{"compound": "hydroxylated α-cristobalite SiO₂(101) (single silanols, 4.9 OH/nm²)", "system": "reaction O-SiHCl2* + H2O2 → O-SiCl2(OH)* + H2O (oxidant's insertion; following O-H* + SiHCl3 → O-SiHCl2* + HCl; the grafted Si is bonded to one O of the surface), 1.63 nm² cell", "method": "HSE06-D3(BJ)//r2SCAN+rVV10", "remark": "not checked against measurements", "E_ads before reaction (negative = bound) [eV]": -0.69, "energy of reaction ΔEr (reactants and products both separated) [eV]": -4.90, "energy change on going from infinitely separated reactants to surface-bound products, before any desorb [eV]": -5.03, "energy of desorption of the volatile reaction product [eV]": 0.13}